DFT results

r²SCAN predicts that one impact of a neutral 6.8 eV Xe atom on bare Pt(111) (incident at 45° from the normal, on a line that passes 1.69 Å from Pt at the top and 0.41 Å from Pt at the top, slab at 0 K, at the moment of the greatest force on the projectile) (remark: not checked against measurements; one trajectory, not a mean) has a potential energy relative to the slab at rest and the projectile at infinity of 2.12 eV.